DFT results

Q: What does DFT-LDA give for tin(IV) oxide (P42/nmc) (remark: doubtful: the cell is unstable against strain in DFT)?
A: The elastic stiffness constant C11 is 291.4 GPa, the elastic stiffness constant C12 is 257.8 GPa, the elastic stiffness constant C13 is 85.31 GPa, the elastic stiffness constant C33 is 245.8 GPa and the elastic stiffness constant C44 is -6.27 GPa.

Task: estimate the MACE-MPA-0 (machine-learned potential) result for B1 In1 N2 (P3m1) (remark: doubtful: the cell is unstable against strain in DFT).
Answer: elastic stiffness constant C11 74.67 GPa, elastic stiffness constant C12 313.8 GPa, elastic stiffness constant C13 94.05 GPa, elastic stiffness constant C33 472.8 GPa and elastic stiffness constant C44 71.83 GPa

Q: What does r2SCAN meta-GGA give for Ru (Im-3m) (remark: doubtful: the cell is unstable against strain in DFT)?
A: The elastic stiffness constant C11 is 65.87 GPa, the elastic stiffness constant C12 is 428.4 GPa and the elastic stiffness constant C44 is 185.8 GPa.

Q: What does PET-OMat-S (machine-learned potential) give for Mn2BiBr (P3m1) (remark: doubtful: it relaxed to a cell whose proportions differ from the given one's by over 8%)?
A: The elastic stiffness constant C11 is -42.25 GPa, the elastic stiffness constant C12 is 130.9 GPa, the elastic stiffness constant C13 is 19.53 GPa, the elastic stiffness constant C33 is 28.88 GPa and the elastic stiffness constant C44 is -3.91 GPa.